β-Ga2O3 (C2/m), C on O's site next to Si on Ga's site, charge 0, spin 1/2, on the Ga site with 4 O at a mean 1.84 Å and the O site with 3 Ga at a mean 1.87 Å, about C1 symmetry, nucleus: Ga with 3 O at 1.86 to 1.91 Å and 1 C at 1.89 Å, 1.89 Å from the atom with the most spin | DD-PBE0 on HSE06 geometries | quadrupole coupling eQVzz/h of ⁶⁹Ga: -43.0 MHz | net spin on the atom (in its Voronoi cell): 0.010 electrons
wurtzite GaN (P63mc), B on Ga's site next to Mn on Ga's site, charge -1, spin 5/2, about C1 symmetry, nucleus: Ga with 4 N at 1.90 to 1.97 Å, 3.2 Å from the atom with the most spin | r2SCAN on HSE06 geometries | quadrupole coupling eQVzz/h of ⁶⁹Ga: -12.1 MHz | net spin on the atom (in its Voronoi cell): 0.011 electrons